First-principles data

| compound | space group | theory | remark | mixing energy relative to W3MoO12 and Te3MoO12 in the P4/mmm structure [meV/atom] |
|---|---|---|---|---|
| W2TeMoO12 | Pmmm | PBEsol | doubtful: the cell and its end members may not have kept one structure | -15.99 |